monoclinic ZnCd3TeSe2S (Cm) / rSCAN (remark: doubtful: it includes the strain energy of another functional's geometry) / mixing energy relative to Zn4TeSe2S and Cd4TeSe2S in the P-42m structure: 8.433 meV atom⁻¹